Simulation summary

Calculations on the N2ScZr2 (01-18) surface (R-3m) with r²SCAN+rVV10 yield a work function Φ of 3.14 eV. Calculations on the NiPt (100) surface (Fd-3m) with r2SCAN meta-GGA yield a surface energy of 2.13 J/m^2. Calculations on Cu2GeSe4Sr (P3121) with HSE06 hybrid DFT yield a calculated Eg (direct) of 1.61 eV and a calculated Eg (with SOC) of 1.54 eV. With r²SCAN+U, we obtain for CuMnO6Te (P42nm) a magnetization M of 0.22 Bohr magnetons per atom.